DFT results

We ran r²SCAN+rVV10 on Cu3SbTe4 [C2/m, #12] and found that its width of the energy window where the principal components of Re ε differ in sign is 0.00 eV, its chroma C* is 3, its L* colour parameter is 84, its red–green coordinate a* is 0.00, its CIE 1976 colour parameter b* is 3 and its smallest eigenvalue of the plasma frequency tensor is 3.70 eV. When hafnium gallium oxide (Hf3GaO) [Cmcm, #63] is calculated with r2SCAN, the width of the energy window where the principal components of Re ε differ in sign is 0.00 eV, the chroma C* is 2, the L* colour parameter is 73.3, the red–green coordinate a* is -2, the CIE 1976 colour parameter b* is -1 and the smallest eigenvalue of the plasma frequency tensor is 2.30 eV. We ran r2SCAN on NaRh6As4 [P-6m2] and found that its width of the energy window where the principal components of Re ε differ in sign is 0.00 eV, its chroma C* is 2, its L* colour parameter is 76, its red–green coordinate a* is 1, its CIE 1976 colour parameter b* is -2 and its smallest eigenvalue of the plasma frequency tensor is 2.60 eV. When intermetallic ThCoSn [P-62m, #189] is calculated with r2SCAN, the width of the energy window where the principal components of Re ε differ in sign is 0.00 eV, the chroma C* is 2, the L* colour parameter is 78.4, the red–green coordinate a* is 1, the CIE 1976 colour parameter b* is -2 and the smallest eigenvalue of the plasma frequency tensor is 1.58 eV. When PrPd2O4 [I41/a] is calculated with r2SCAN, the width of the energy window where the principal components of Re ε differ in sign is 0.29 eV, the chroma C* is 12, the L* colour parameter is 53, the red–green coordinate a* is -3, the CIE 1976 colour parameter b* is -12 and the smallest eigenvalue of the plasma frequency tensor is 0.56 eV. When molybdenum selenide (Mo9Se11) [P63/m, #176] is calculated with r2SCAN, the width of the energy window where the principal components of Re ε differ in sign is 0.00 eV, the chroma C* is 2, the L* colour parameter is 66.8, the red–green coordinate a* is -2, the CIE 1976 colour parameter b* is -1 and the smallest eigenvalue of the plasma frequency tensor is 0.54 eV. When LaMg4Zn2 [Pnnm] is calculated with r2SCAN, the width of the energy window where the principal components of Re ε differ in sign is 0.00 eV, the chroma C* is 7, the L* colour parameter is 88, the red–green coordinate a* is -2, the CIE 1976 colour parameter b* is 7 and the smallest eigenvalue of the plasma frequency tensor is 2.93 eV. We ran r²SCAN+rVV10 on Sc7Ga2Te2 [Imm2] and found that its width of the energy window where the principal components of Re ε differ in sign is 0.00 eV, its chroma C* is 8, its L* colour parameter is 74, its red–green coordinate a* is -1, its CIE 1976 colour parameter b* is 8 and its smallest eigenvalue of the plasma frequency tensor is 0.71 eV. When intermetallic V6Fe7 [R-3m, #166] is calculated with r2SCAN, the width of the energy window where the principal components of Re ε differ in sign is 0.00 eV, the chroma C* is 3, the L* colour parameter is 83, the red–green coordinate a* is 0.00, the CIE 1976 colour parameter b* is 3 and the smallest eigenvalue of the plasma frequency tensor is 2.27 eV. When intermetallic CaNi5 [P6/mmm, #191] is calculated with r2SCAN, the width of the energy window where the principal components of Re ε differ in sign is 0.00 eV, the chroma C* is 6, the L* colour parameter is 82.3, the red–green coordinate a* is -1, the CIE 1976 colour parameter b* is 6 and the smallest eigenvalue of the plasma frequency tensor is 4.27 eV. We ran r2SCAN on Ti5Al2C3 MAX phase and found that its width of the energy window where the principal components of Re ε differ in sign is 0.00 eV, its chroma C* is 2, its L* colour parameter is 73, its red–green coordinate a* is 2, its CIE 1976 colour parameter b* is -2 and its smallest eigenvalue of the plasma frequency tensor is 1.57 eV. We ran r²SCAN+rVV10 on intermetallic La3Y2Bi3 [P63/mcm, #193] and found that its width of the energy window where the principal components of Re ε differ in sign is 0.00 eV, its chroma C* is 9, its L* colour parameter is 67, its red–green coordinate a* is 6, its CIE 1976 colour parameter b* is -7 and its smallest eigenvalue of the plasma frequency tensor is 1.28 eV. When intermetallic Ba2Sn2Bi [Cmmm, #65] is calculated with r²SCAN+rVV10, the width of the energy window where the principal components of Re ε differ in sign is 0.00 eV, the chroma C* is 4, the L* colour parameter is 72, the red–green coordinate a* is 3, the CIE 1976 colour parameter b* is -2 and the smallest eigenvalue of the plasma frequency tensor is 2.48 eV. When α-molybdenum digermanide is calculated with r2SCAN, the width of the energy window where the principal components of Re ε differ in sign is 0.00 eV, the chroma C* is 2, the L* colour parameter is 75, the red–green coordinate a* is -1, the CIE 1976 colour parameter b* is -2 and the flat-surface absorptance averaged over the solar spectrum is 54 %. We ran r2SCAN on Hf4BN2 [Cmcm, #63] and found that its width of the energy window where the principal components of Re ε differ in sign is 0.00 eV, its chroma C* is 8, its L* colour parameter is 75, its red–green coordinate a* is 3, its CIE 1976 colour parameter b* is 8 and its smallest eigenvalue of the plasma frequency tensor is 2.80 eV. We ran r2SCAN on intermetallic Pt5Ag7 [P-3m1, #164] and found that its width of the energy window where the principal components of Re ε differ in sign is 0.00 eV, its chroma C* is 8, its L* colour parameter is 83, its red–green coordinate a* is 0.00, its CIE 1976 colour parameter b* is 8 and its smallest eigenvalue of the plasma frequency tensor is 4.22 eV. When ZrNb2C3 [Immm] is calculated with r2SCAN, the width of the energy window where the principal components of Re ε differ in sign is 0.00 eV, the chroma C* is 7, the L* colour parameter is 63, the red–green coordinate a* is 7, the CIE 1976 colour parameter b* is -1 and the smallest eigenvalue of the plasma frequency tensor is 5.52 eV. When zirconium zinc oxide (Zr4Zn2O) [C2/m, #12] is calculated with r2SCAN, the width of the energy window where the principal components of Re ε differ in sign is 0.00 eV, the chroma C* is 4, the L* colour parameter is 77.2, the red–green coordinate a* is -1, the CIE 1976 colour parameter b* is 4 and the smallest eigenvalue of the plasma frequency tensor is 2.44 eV. We ran r2SCAN on Ti2V2C3 [R-3m] and found that its width of the energy window where the principal components of Re ε differ in sign is 0.00 eV, its chroma C* is 5, its L* colour parameter is 77, its red–green coordinate a* is 1, its CIE 1976 colour parameter b* is 4 and its smallest eigenvalue of the plasma frequency tensor is 3.18 eV. We ran r2SCAN on strontium nickel silicide (Sr2NiSi) [P21/m, #11] and found that its width of the energy window where the principal components of Re ε differ in sign is 0.49 eV, its chroma C* is 4, its L* colour parameter is 66.8, its red–green coordinate a* is -3, its CIE 1976 colour parameter b* is 1 and its smallest eigenvalue of the plasma frequency tensor is 0.93 eV. When chromium boride (Cr5B3) [I4/mcm, #140] is calculated with r2SCAN, the width of the energy window where the principal components of Re ε differ in sign is 0.00 eV, the chroma C* is 1, the L* colour parameter is 77, the red–green coordinate a* is 1, the CIE 1976 colour parameter b* is -1 and the smallest eigenvalue of the plasma frequency tensor is 4.40 eV. We ran r2SCAN on hexagonal magnesium diboride and found that its width of the energy window where the principal components of Re ε differ in sign is 0.00 eV, its chroma C* is 20, its L* colour parameter is 78, its red–green coordinate a* is 6, its CIE 1976 colour parameter b* is 18.7 and its smallest eigenvalue of the plasma frequency tensor is 6.74 eV. We ran r²SCAN+rVV10 on Ta2N [P-31m] and found that its width of the energy window where the principal components of Re ε differ in sign is 0.00 eV, its chroma C* is 4, its L* colour parameter is 77, its red–green coordinate a* is -1, its CIE 1976 colour parameter b* is 4 and its smallest eigenvalue of the plasma frequency tensor is 3.30 eV. We ran r2SCAN on yttrium nickel silicide (YNi3Si2) [C2/m, #12] and found that its width of the energy window where the principal components of Re ε differ in sign is 0.00 eV, its chroma C* is 8, its L* colour parameter is 77, its red–green coordinate a* is 1, its CIE 1976 colour parameter b* is 8 and its smallest eigenvalue of the plasma frequency tensor is 2.45 eV.